First-principles data

We ran PBE+SOC on K₂SrSnCl₆ (P4/mmm) and found that its hole conductivity effective mass (directional harmonic mean) is 0.213 m_e.